Calculated properties

SiCl(CH3)3 + SiCl2 → CH3Si(CH3)2SiCl3 (insertion, gas phase)
functional: CCSD(T)//ωB97X-D3(BJ)
enthalpy change of the reaction at 298 K: -130.3 kJ mol⁻¹

aqueous conversion of [CoCl4(H2O)2]⁻ (octahedral, singlet) to [CoCl4(H2O)]⁻ (trigonal bipyramidal, quintet), balanced by liquid water
functional: r2SCAN-D4/SMD//B3LYP-D4 with no outer waters
remark: not checked against measurements; a closed shell was kept, though an open one is lower; a structure keeps a stray imaginary mode
standard Gibbs energy change at 25 °C: -14.5 kJ mol⁻¹